Calculated properties

(110)-oriented cubic Y₃AsS₃ surface (I4₁32)
functional: DFT (r2SCAN)
surface energy: 0.79 J/m2